Calculated properties

According to HLE17, orthorhombic Ga2SeTe2 (Imm2, orthorhombic) has a hole mass (harmonic mean over directions) of 1.286 m_e.
At the AK13 level, Mg2GaPN4 (Pmn21) (remark: doubtful) shows a hole mass (harmonic mean over directions) of 1.889 m_e.
At the DFT-PBEsol level, orthorhombic ordered Cs0.75K0.25I (Cmmm, orthorhombic) (remark: doubtful) shows a hole mass (harmonic mean over directions) of 1.079 m_e.
At the DFT-PBEsol level, monoclinic RbKAuAs (P21/m, monoclinic) (remark: doubtful) shows a hole mass (harmonic mean over directions) of 1.468 m_e.
According to DFT-r2SCAN, monoclinic CaScLiS3 (C2/m, monoclinic) has a hole mass (harmonic mean over directions) of 0.635 m_e.
At the BEEF-vdW level, monoclinic In2PbI4 (C2/m, monoclinic) shows a hole mass (harmonic mean over directions) of 0.808 m_e.
At the DFT-PBEsol level, trigonal ordered Rb0.5K0.5CdP (P-3m1, trigonal) shows a hole mass (harmonic mean over directions) of 0.075 m_e, a shear modulus (Hill average) of 21.37 GPa, a Young's modulus (Hill average) of 52.74 GPa, an elastic constant C11 of 97.46 GPa and an elastic constant C12 of 36.85 GPa.
At the SG4 level, tetragonal ordered Cs0.5Rb0.5LiTe (P4mm, tetragonal) shows a hole mass (harmonic mean over directions) of 0.698 m_e, a shear modulus (Hill average) of 10.09 GPa, a Young's modulus (Hill average) of 25.27 GPa, an elastic constant C11 of 35.27 GPa and an elastic constant C12 of 7.82 GPa.